Computed values

[r2SCAN+rVV10] HfPd2Te2 (I-42d): net moment = 0.0 μB per atom
[r2SCAN] Al4Ga5Rb3 (I-4m2): net moment = 0.0 μB per atom
[r2SCAN] In2LiMg2 (I4/mmm): net moment = 0.0 μB per atom
[r2SCAN] Na3As-type rubidium antimonide: net moment = 0.0 μB per atom
[r2SCAN] Ir2LiMg (Imm2): net moment = 0.0 μB per atom
[r2SCAN] HgMg2Pb2Pd5 (R3m): net moment = 0.0 μB per atom
[r2SCAN] C3Nb4 (R-3m): net moment = 0.0 μB per atom
[r2SCAN+rVV10] titanium nitride fluoride (Pbcm): net moment = 0.0 μB per atom